First-principles data

Formula; System; Functional; Remark; Result
a-In–Ga–Zn–O with cation ratio In:Ga:Zn = 2:1:2; nearest metal to an H on metal at an O vacancy holding two H (charge 0); HSE06 ΔSCF on r2SCAN geometries; "not checked against measurements; a learned potential made the glass; most sites include a lasting rearrangement of the glass"; "mean Zn 2p core-level binding-energy shift over 4 Zn sites (relative to the Zn mean in the defect-free film) 0.38 eV; Zn 2p CLS (min. of 4 Zn sites, site BE minus average Zn BE in the defect-free film) -0.12 eV; highest zinc 2p binding-energy shift among the 4 sites occupied by zinc, with that element's mean in the defect-free film taken as zero 0.70 eV; 1σ spread of the Zn 2p core-level binding-energy shift over 4 sites where that atom is Zn 0.39 eV"
amorphous oxide of Ga and Zn in the atomic ratio 1:5; "Zn atom (neighbours O at 1.93, 1.96, 1.99 and 2.00 Å; nearest metal Zn at 2.93 Å), non-defective cell, melt-quench realization 4"; LAK ΔSCF on r2SCAN geometries; "not checked against measurements; a learned potential made the glass"; EB(Zn 2p) − ⟨EB(Zn 2p, defect-free film)⟩ -0.07 eV